* Li₅Si₂ in No. 166, (011̄2) surface plane: r2SCAN+rVV10 E_surf 0.88 J m-2
* ZnRuLiSb in No. 216, (110) surface plane: r2SCAN+rVV10 E_surf 0.99 J m-2
* WZnYO₅ in No. 55, (010) surface plane: r²SCAN E_surf 0.96 J m-2
* GaAuO₂ in No. 131, (110) surface plane: r²SCAN (remark: may be polar) E_surf 1.65 J m-2
* RhPtGe4 in P4/mmm, (100) surface: r²SCAN E_surf 0.92 J m-2
* AlZn₂Cu₃Pt₈Ni₂ in No. 123, (110) surface plane: r²SCAN E_surf 1.95 J m-2
* AgIn₅Hf₂B₈O₂₄ in No. 2, (011) surface plane: r²SCAN E_surf 0.87 J m-2
* W₁₇HfS₃₆ in No. 187, (0001) surface plane: r2SCAN+rVV10 E_surf 0.20 J m-2
* TaIn₂La₃Sr₂O₁₂ in No. 14, (001) surface plane: r²SCAN E_surf 0.90 J m-2
* Ir₃OsY₂ in No. 166, (011̄2) surface plane: r²SCAN E_surf 2.14 J m-2
* B8 beryllium selenide, (112̄0) surface plane: r²SCAN E_surf 0.12 J m-2
* NbGaPb₂O₆ in No. 146, (011̄2) surface plane: r²SCAN E_surf 0.92 J m-2
* HgMo₃Nb₃ in No. 129, (001) surface plane: r²SCAN E_surf 0.57 J m-2
* Ru3Zn2Al2 in I4/mmm, (001) surface: r²SCAN E_surf 0.88 J m-2
* Ag2MgGeS4 in I-4, (121) surface: r2SCAN+rVV10 E_surf 0.62 J m-2
* Ta3Ni4Si4 in Immm, (001) surface, no spin: r²SCAN E_surf 2.37 J m-2
* Na3Ba2Th3F18 in Im-3m, (310) surface: r²SCAN (remark: may be polar) E_surf 0.69 J m-2
* SnInNb₁₂Si₄C₆ in No. 174, (112̄1) surface plane: r²SCAN E_surf 2.04 J m-2
* CuTa₂GeSi₂As in No. 129, (001) surface plane: r²SCAN E_surf 0.94 J m-2
* Al₁₇Mn₇O₃₂ in No. 215, (100) surface plane: r²SCAN E_surf 1.07 J m-2
* CuHgSiPS2 in C2/m, (310) surface: r²SCAN (remark: perhaps lowered by a distortion) E_surf 0.16 J m-2
* InSn2Bi in Pmmn, (102) surface: r2SCAN+rVV10 E_surf 0.50 J m-2
* Al₂MgGeP₄ in No. 31, (100) surface plane: r²SCAN E_surf 0.84 J m-2
* ThY₂GeON₄ in No. 140, (111) surface plane: r²SCAN E_surf 1.57 J m-2